* Al2 O7 Si2 (space group C2/c, #15), interstitial oxygen: r2SCAN with HSE06 band edges transition level above valence band (-1/-2) 3.91 eV, transition level below conduction band (-1/-2) 3.28 eV
* 1T-hafnium disulfide, hydrogen at an interstitial site: HSE06 transition level above valence band (+1/-1) 1.73 eV, transition level below conduction band (+1/-1) 0.13 eV
* Y2OS2 (space group P21/c), interstitial O: HSE06 transition level above valence band (+2/0) 0.43 eV, transition level below conduction band (+2/0) 3.15 eV, transition level above valence band (0/-2) 1.88 eV, transition level below conduction band (0/-2) 1.70 eV
* alpha-alumina, defect pair of nitrogen at the oxygen position and calcium at the aluminum position: HSE06 (remark: the host may rearrange around Ca_Al–N_O(+2)) transition level above valence band (+2/0) 2.01 eV, transition level below conduction band (+2/0) 6.10 eV